Crystal  System  Method  Remark  Result
bilayer of GaSe-type GaInS2 (S-Ga-In-S from the bottom) on ZrS2 midway between AbC AccA and AbC BaaB stacking  stacking sequence read from the bottom up, capital letters denote anions, lattice-matched by strain  r2SCAN+rVV10  not checked against measurements  energy relative to AbC AccA stacking 18.76 meV per unit cell; d_int (distance between the layers' facing atomic planes) 3.205 angstrom; ΔV (top vacuum − bottom vacuum) -392.9 mV
bilayer of GaSe-type GaInSe2 (Se-In-Ga-Se from the bottom) on ZrSe2 midway between AbC AccA and AbC BaaB stacking  stacking sequence read from the bottom up, capital letters denote anions, lattice-matched by strain  rev-vdW-DF2  not checked against measurements; sensitive to the choice of valence shells  energy relative to AbC AccA stacking 21.99 meV per unit cell; d_int (distance between the layers' facing atomic planes) 3.179 angstrom